Simulation summary

We ran SCAN on Zr₂MnNi₂ (#71) and found that its mean density of states in a window of roughly ±0.2 eV centred on E_F is 1.028 states/eV per atom, its spin polarisation of the electronic states near the Fermi level is -13.57 % and its highest spin moment of any atom is 3.615 μ_B. When CuCoAl (#189) is calculated with PBEsol+SOC, the mean density of states in a window of roughly ±0.2 eV centred on E_F is 0.676 states/eV per atom, the highest spin moment of any atom is 0.898 μ_B and the largest magnitude of the atomic orbital moment μ_L is 0.046 μ_B. We ran LDA on Ag₇Ge (#225) and found that its mean density of states in a window of roughly ±0.2 eV centred on E_F is 0.282 states/eV per atom. We ran LDA on PtNi₂Ge₄ (#166) and found that its mean density of states in a window of roughly ±0.2 eV centred on E_F is 0.329 states/eV per atom. When NaSn₂As₂ (#166) (-1.5% uniaxial deformation along [1-100]) is calculated with GGA-PBEsol, the mean density of states in a window of roughly ±0.2 eV centred on E_F is 0.320 states/eV per atom, the strain-induced change in total energy is 1.228 meV/atom and the σ_uniaxial (tensile > 0) is -1.024 GPa. When Ti2VRuN4 (P-6m2) (on the lattice of Ti2ZrRuN4) is calculated with GGA-PBEsol, the mean density of states in a window of roughly ±0.2 eV centred on E_F is 0.474 states/eV per atom. When PbGe₃ (#115) (lattice parameters set to SnGe₃ values) is calculated with HSE06, the mean density of states in a window of roughly ±0.2 eV centred on E_F is 0.021 states/eV per atom. We ran vdW-DF-C09 on ZrPdAuIn (F-43m) (-1% biaxial strain in the (111) plane) and found that its mean density of states in a window of roughly ±0.2 eV centred on E_F is 0.436 states/eV per atom and its mean Fermi velocity ⟨v_F⟩ is 5.800 10⁵ m/s. We ran mBEEF on CoPtNiSi₃ (#25) and found that its mean density of states in a window of roughly ±0.2 eV centred on E_F is 0.506 states/eV per atom. When W₂CoAl₃ (#166) (+3% (0001) biaxial strain, out-of-plane dimension fixed) is calculated with MGGAC, the mean density of states in a window of roughly ±0.2 eV centred on E_F is 0.301 states/eV per atom. When Y₃CoC₄ (#12) is calculated with HSEsol, the mean density of states in a window of roughly ±0.2 eV centred on E_F is 0.194 states/eV per atom. We ran WC on NbRhAu (I4mm) and found that its mean density of states in a window of roughly ±0.2 eV centred on E_F is 0.654 states/eV per atom and its mean Fermi velocity ⟨v_F⟩ is 3.411 10⁵ m/s.